* CrSbF4 (space group Pmn21): r2SCAN+U Cr 3d PDOS per atom integrated over occupied states 4.2, mean energy of the filled chromium 3d states measured from the valence band edge -2.80 eV, Sb 5s PDOS per atom integrated over occupied states 1.8, mean energy of the filled antimony 5s states measured from the valence band edge -8.00 eV, Sb 5p PDOS per atom integrated over occupied states 1.9, mean energy of the filled antimony 5p states measured from the valence band edge -3.12 eV
* C₁₆H₁₆CdN₆O₈ (space group P1̄): r2SCAN+rVV10 Cd 4d PDOS per atom integrated over occupied states 10, mean energy of the filled cadmium 4d states measured from the valence band edge -6.42 eV, C 2p PDOS per atom integrated over occupied states 2.7, mean energy of the filled carbon 2p states measured from the valence band edge -5.10 eV, O 2p PDOS per atom integrated over occupied states 4.6, mean energy of the filled oxygen 2p states measured from the valence band edge -3.09 eV
* Ba-La-Cu compound BaLaCu₁₀ (space group Pmmm): r²SCAN Ba 5p PDOS per atom integrated over occupied states 6.0, occupied Ba 5p band center relative to the Fermi level -13.56 eV, La 5d PDOS per atom integrated over occupied states 2.5, occupied La 5d band center relative to the Fermi level -2.79 eV, La 4f PDOS per atom integrated over occupied states 0.2, occupied La 4f band center relative to the Fermi level -2.58 eV
* AsFeO (space group P2₁/c): r²SCAN O 2p PDOS per atom integrated over occupied states 4.9, occupied O 2p band center relative to the Fermi level -5.61 eV